Calculated properties

rhombohedral YBr3 in R-3, rhombohedral, 2D sheet, 4 layers by HISS → electron affinity (EA) 3.03 eV
(100) orthorhombic MgSnN2 surface, 8.9 Å film by hybrid DFT (HSE06) → electron affinity (EA) 4.08 eV
(11-20) trigonal InAl2P2Sb surface in P3m1, trigonal, 4.1 Å film by hybrid DFT (HSE06) → electron affinity (EA) 3.47 eV
(100) triclinic K3BiO4 surface in P-1, triclinic, 12.1 Å film by DFT-PBEsol → electron affinity (EA) 3.03 eV
(11-20) hexagonal K6AsBi surface in P-6m2, hexagonal, 5.9 Å film by DFT (r2SCAN) → electron affinity (EA) 1.76 eV
(010) monoclinic Na2CN2 surface in C2/m, monoclinic, 14.8 Å film by HISS → electron affinity (EA) 1.04 eV
(100) tetragonal RbMgSb surface in P4/nmm, tetragonal, 21.8 Å film by TM → electron affinity (EA) 2.39 eV
orthorhombic Pb3CdSSe3 in Imm2, orthorhombic, 2D sheet, 2 layers by r2SCAN+rVV10 (remark: doubtful) → electron affinity (EA) 3.60 eV
MgCd2STe2 in Cm, (010) surface, 11.0 Å film by PBEsol+D3(BJ) → electron affinity (EA) 3.66 eV
AcTlI, 2D sheet by HISS → electron affinity (EA) 3.36 eV
(001) monoclinic Sn2GeSi surface in P2_1/m, monoclinic, 14.0 Å film, hydrogen-capped by DFT-PBEsol → electron affinity (EA) 4.11 eV
(010) monoclinic PbSnS2 surface in C2/m, monoclinic, 16.4 Å film by hybrid DFT (HSE06) (remark: doubtful: the cells may differ in a second way, such as a distortion that only some of them made, so their differences needn't come from the stated change) → electron affinity (EA) 3.35 eV
(001) monoclinic CsC2N5 surface in C2/c, monoclinic, 15.0 Å film by DFT-PBEsol → electron affinity (EA) 2.33 eV
(100) tetragonal AgCuAl2Te4 surface in I-42m, tetragonal, 9.1 Å film by hybrid DFT (HSE06) → electron affinity (EA) 4.15 eV
(110) fergusonite YTaO4 surface in C2/c, monoclinic, 14.2 Å film by DFT (LDA) → electron affinity (EA) 1.75 eV
(100) tetragonal Cs2PbCl2Br2 surface in I4/mmm, tetragonal, 14.0 Å film by DFT-PBEsol → electron affinity (EA) 2.54 eV
BiSb2GaSe6, 2D sheet by hybrid DFT (HSE06) (remark: doubtful) → electron affinity (EA) 4.64 eV
(100) tetragonal Sn2HgS3 surface in I4/mmm, tetragonal, 3.9 Å film by MVS → electron affinity (EA) 3.70 eV
RbScHgBr6 in P312, (11-20) surface, 10.6 Å film by r2SCAN+D3(BJ) → electron affinity (EA) 4.68 eV
1T-HfSe2 in P-3m1, trigonal, 2D sheet, 4 layers by DFT (r2SCAN) → electron affinity (EA) 5.02 eV
Cd3Hg2SeTe4 in Imm2, (100) surface, 6.8 Å film by hybrid DFT (HSE06) → electron affinity (EA) 3.84 eV
(100) orthorhombic In3Ga2PSb4 surface in Imm2, orthorhombic, 8.8 Å film by hybrid DFT (HSE06) → electron affinity (EA) 3.82 eV
MgSiPAs, (010) film, about 8 Å thick ({110} on the underlying tetragonal axes), with Bi for the outermost As by HSE12 → electron affinity (EA) 3.81 eV
(010) monoclinic Pb4SnSe2Te3 surface in C2/m, monoclinic, 8.9 Å film by DFT-PBEsol → electron affinity (EA) 3.91 eV